Computed values

r²SCAN gives MgCdZnSeS2 in C2, no. 5 (remark: doubtful: it includes the strain energy of another functional's geometry) an energy of mixing ΔE_mix (reference states: MgCdZnS3 and MgCdZnSe3, both in space group Imm2) of 1.189 meV/atom.